Si1−xGex (x = 0.90625)/silicon heterostructure, coherently strained to (001)-oriented Si0.5Ge0.5 by HSE06+SOC → electron barrier from the first layer into the second -0.655 eV, hole barrier from the first layer into the second 0.692 eV, computed first layer's gap 0.756 eV, computed second layer's gap 0.793 eV
silicon/Ge1−xSnx (x = 0.125) heterostructure, coherently strained to (001)-oriented Si0.59Ge0.41 by HSE06+SOC → electron barrier from the first layer into the second 0.504 eV, hole barrier from the first layer into the second -1.13 eV, computed first layer's gap 0.854 eV, computed second layer's gap 0.230 eV
CdTe/Zn0.0625Mg0.9375Te on CdTe(001) by HSE06+SOC → electron barrier from the first layer into the second 0.936 eV, hole barrier from the first layer into the second 0.608 eV, computed first layer's gap 1.27 eV, computed second layer's gap 2.81 eV
AlxGa1−xAs (x = 0.25)/In0.125Ga0.875As0.6875Sb0.3125 heterostructure, coherently strained to (001)-oriented GaAs by HSE06+SOC → electron barrier from the first layer into the second -0.212 eV, hole barrier from the first layer into the second -0.667 eV, computed first layer's gap 1.62 eV, computed second layer's gap 0.745 eV
calcium stannate/lead titanate heterostructure, coherently strained to (001)-oriented SrTiO3 by a dielectric-dependent hybrid+SOC (remark: this method failed a lab check: barrier for electrons) → electron barrier from the first layer into the second -0.916 eV
In0.375Ga0.625As0.8125P0.1875/Al0.3125Ga0.6875As0.75P0.25 on GaAs(001) by HSE06+SOC → electron barrier from the first layer into the second 0.548 eV, hole barrier from the first layer into the second 0.294 eV, computed first layer's gap 1.04 eV, computed second layer's gap 1.88 eV
Zn0.5625Cd0.4375Te/MgSe on ZnTe(001) by HSE06+SOC → electron barrier from the first layer into the second 0.0827 eV, hole barrier from the first layer into the second 1.73 eV, computed first layer's gap 1.58 eV, computed second layer's gap 3.39 eV
InxGa1−xN (x = 0.375)/InxGa1−xN (x = 0.1875) heterostructure, coherently strained to (0001)-oriented In0.375Ga0.625N by HSE06+SOC → electron barrier from the first layer into the second 0.313 eV, computed first layer's gap 1.87 eV, computed second layer's gap 2.29 eV